## YAgOSe (space group R-3m)
HSE06 results
cell volume per atom: 19 Å³ per atom

## PdCl4 (palladium(IV) chloride) (space group #109)
PET-MAD-S 1.6 (machine-learned potential) results
cell volume per atom: 23 Å³ per atom

## Rh3PtAl4 (space group #47), at a pressure of 1.5 GPa
PBEsol results
cell volume per atom: 13 Å³ per atom

## Ca3PbGa4O10 (space group P1)
MACE-MPA-0+D3(BJ) (machine-learned potential) results
cell volume per atom: 13 Å³ per atom

## Mg2Cu3In (space group #65)
BEEF-vdW results
cell volume per atom: 17 Å³ per atom

## ScAgSSe (space group #160)
PET-MAD-S 1.6 (machine-learned potential) results
cell volume per atom: 22 Å³ per atom

## CdY4Se7 (space group #8)
r²SCAN results
cell volume per atom: 26 Å³ per atom

## Hf3S3SeTe2 (space group #157)
rVV10 results
cell volume per atom: 26 Å³ per atom

## SrRu2Ge2 (space group I4/mmm)
PET-OMat-S (machine-learned potential) results
cell volume per atom: 20 Å³ per atom

## Cs2K2SSe (space group R3m)
PET-OMAD-S (machine-learned potential) results
cell volume per atom: 41 Å³ per atom

## ZrS2 (zirconium disulphide) (space group #166), at a pressure of 0.5 GPa
rev-vdW-DF2 results
cell volume per atom: 23 Å³ per atom

## ordered MoSe1.25S0.25Te0.5 (space group #1)
r2SCAN+D3(BJ) results
cell volume per atom: 21 Å³ per atom